Computed values

| compound | symmetry | system | theory | remark | result | expt. |
|---|---|---|---|---|---|---|
| GeSe$_{2}$ | I$\bar{4}$2d, No. 122 | - | HSE06 hybrid DFT | - | calculated widest gap in the density of states around E$_{F}$ 2.659 eV; calculated occupied-unoccupied gap 2.659 eV | GeSe2 (amorphous): optical gap 2.24 eV (298 K, approximate) |
| Ba3Sc2O6 | I4/mmm | - | r2SCAN meta-GGA | - | cell volume per atom 16.8 A^3/atom | - |
| SrZnO2 | P3121 | N substituting for O, 1 in 18 | DFT (PBEsol) | - | total spin magnetic moment of the cell 1 μB; maximum local spin moment 0.539 μB | - |
| Pd5Ag2 | C2/c | Pb substituting for Ag, 25% Pb | r2SCAN meta-GGA | - | density of states within about 0.4 eV of the Fermi energy 0.941 states/eV per atom | - |
| FeCoPt$_{2}$ | I4/mmm, No. 139 | (100) facet, 9.4 Å film | DFT (PBEsol) | - | calculated band gap 0.00 eV | - |
| Au4Sn2Bi3 | C2/m | (100) surface, 11.8 Å film | HSE06 hybrid DFT | doubtful | density of states within about 0.2 eV of the Fermi energy 0.288 states/eV per atom | - |
| TiRh$_{5}$As | P4/mmm, No. 123 | neutral Rh antisite on the Ti site, 28-atom cell | DFT (PBEsol) | - | density of states within about 0.4 eV of the Fermi energy 0.868 states/eV per atom | - |
| Ni$_{3}$AgIn$_{2}$ | P$\bar{6}$m2, No. 187 | - | r2SCAN meta-GGA | - | density of states within about 0.4 eV of the Fermi energy 0.701 states/eV per atom | - |
| Ta2Al3 | Fdd2 | (100) surface, 6.8 Å film | r2SCAN meta-GGA | - | density of states within about 0.2 eV of the Fermi energy 0.475 states/eV per atom | - |
| Nb$_{8}$Sn | I4/mmm, No. 139 | (100) facet, 9.8 Å film | HSE06 hybrid DFT | - | work function φ 3.81 eV | - |
| Sc$_{5}$Bi$_{4}$Se | - | film, in (001) orientation,, about 15 Å thick (on the ordered crystal's own axes), with Sb for the outermost Bi | HSE06 hybrid DFT | - | calculated band gap 0.00 eV | - |
| K$_{2}$VBr$_{6}$ | Fm$\bar{3}$m, No. 225 | (111) facet, 11.7 Å film | BEEF-vdW | - | net magnetic moment μ 0.11 Bohr magnetons per atom | - |
| AgIn | P6/mmm, No. 191 | (10$\bar{1}$0) facet, 18.1 Å film | r2SCAN meta-GGA | - | avg. NN distance r$_{NN}$ 2.859 angstrom; slab thickness d between the centres of the outermost atoms 15.88 angstrom; minimum interatomic distance 2.825 angstrom | - |
| YHfP2 | R-3m | (11-20) surface, 3.8 Å film | HISS+SOC | - | work function φ 3.24 eV | - |
| IrPTe | P21/c | - | r2SCAN meta-GGA | - | cell volume per atom 19.3 A^3/atom | - |
| 3R-GaSe | - | Mo replacing Se (site 2 of 2), 1 in 14 | DFT-LDA | doubtful: it includes the strain energy of another functional's geometry | energy of substitution 5.25 eV | - |